Computed values

Calculations on Zn<sub>2</sub>BeSe<sub>3</sub> [Cc, monoclinic] with r2SCAN yield a mass per unit volume of 5.03 g/cm3, a ΔE vs. competing phases of 11 meV atom⁻¹ and an atomisation energy per atom of 3.26 eV atom⁻¹.

With r2SCAN, we obtain for Pd<sub>3</sub>AuS<sub>4</sub> [P2/m, monoclinic] a mass per unit volume of 6.82 g/cm3, a ΔE vs. competing phases of 29 meV atom⁻¹, an atomisation energy per atom of 3.80 eV atom⁻¹ and a N(E<sub>F</sub>) of 0.31 per eV per atom.

Calculations on WRu<sub>2</sub>Os [Cmcm, orthorhombic] with r2SCAN yield a mass per unit volume of 16.87 g/cm3, a ΔE vs. competing phases of 0 meV atom⁻¹, an atomisation energy per atom of 7.22 eV atom⁻¹ and a N(E<sub>F</sub>) of 0.91 per eV per atom.

Calculations on Rb2MgAu9 [Pmm2] with r2SCAN yield a mass per unit volume of 12.25 g/cm3, a ΔE vs. competing phases of 57 meV atom⁻¹, an atomisation energy per atom of 3.10 eV atom⁻¹ and a N(E<sub>F</sub>) of 0.27 per eV per atom.